When Au10SnBi [C2] is calculated with MACE-MPA-0 (machine-learned potential), the enthalpy of formation is 0.00 eV per atom.
We ran DFT-PBEsol on In3Sn [Pmmn] and found that its enthalpy of formation is 0.01 eV per atom.